DFT results

Task: estimate the r2SCAN+rVV10 result for Se4SCl2 (P1).
Answer: formation energy -0.14 eV per atom

Q: What does r²SCAN give for CsRu(AsO4)2 (C2/m, No. 12)?
A: The formation energy is -1.35 eV per atom.

Task: estimate the r2SCAN+rVV10 result for HgTi2N2Cl4 (C2/c, No. 15).
Answer: formation energy -1.52 eV per atom

Q: What does r2SCAN+rVV10 give for Cr3SeI7 (P3m1)?
A: The formation energy is -0.64 eV per atom.